First-principles data

At the r2SCAN level, Al₃FO₄ (Cc, no. 9) shows a volume of 9 A^3/atom.
According to r2SCAN, Au2InGa2 (P21/m) has an absorption cross section per particle volume (C_abs/V) for a small sphere immersed in water, 400 to 700 nm of 11 μm²/μm³ and an absorption cross section per particle volume (C_abs/V) for a small sphere immersed in water, 700 to 1350 nm of 2.8 μm²/μm³.
According to r2SCAN, Ir₄Nb₄Ru₅ (I4/m, no. 87) has an ε2 at 3 eV excluding the intraband (Drude) term of 31 and an ε2 at 5 eV excluding the intraband (Drude) term of 13.
At the r2SCAN level, Ti2TaPt (Ama2) shows a C44 of 124 GPa, a C55 of 78.8 GPa and a C66 of 80.4 GPa.
At the r²SCAN+U level, FeNaNdO₆W (P2₁, no. 4) shows a 2p orbital population per O atom (occupied states) of 5.0 and a mean energy of the filled oxygen 2p states measured from the valence band edge of -4.06 eV.
According to r2SCAN, PtSi₃Y₃ (Imm2, no. 44) has a mean atoms-in-molecules (AIM) charge on Y of 1.65 e, a mean atoms-in-molecules (AIM) charge on Pt of -2.13 e and a mean atoms-in-molecules (AIM) charge on Si of -0.94 e.
According to r²SCAN+rVV10, IO₇Sb₅ (P6̄2c, no. 190) has a me* of 0.71 mₑ.
At the r2SCAN level, Ba2AgBiO6 (C2/m) shows an EFG tensor eigenvalue Vzz for Bi of -45.5 ×10²¹ V/m², a bismuth electric field gradient (EFG) asymmetry parameter of 0.07, a Bi quadrupolar coupling magnitude of 464 MHz and a highest zero-field quadrupole resonance frequency of the Bi nuclei of 77.4 MHz.
According to r²SCAN+rVV10, CaLaP (I4/mmm) has a Fermi-level DOS projected onto Ca 3d orbitals (per eV per Ca atom) of 0.18, a Fermi-level DOS projected onto La 5d orbitals (per eV per La atom) of 1.60, a Fermi-level DOS projected onto La 4f orbitals (per eV per La atom) of 0.080 and a Fermi-level DOS projected onto P 3p orbitals (per eV per P atom) of 0.082.
At the r2SCAN level, HIO₆Ra₂ (Cm, no. 8) shows an EFG tensor eigenvalue Vzz for I of 9.97 ×10²¹ V/m², an iodine electric field gradient (EFG) asymmetry parameter of 0.17, an I quadrupolar coupling magnitude of 166 MHz and a highest zero-field quadrupole resonance frequency of the I nuclei of 49.5 MHz.
According to r2SCAN, Au₉LaPt₃ (C2/m, no. 12) has a reflectance (λ = 450 nm) of 54 %, a reflectance (λ = 550 nm) of 55 %, a reflectance (λ = 633 nm) of 57 % and a reflectance (λ = 650 nm) of 57 %.
According to r2SCAN, BaO₂Pt (Cmcm, no. 63) has a c-axis hole effective mass of 0.28 mₑ.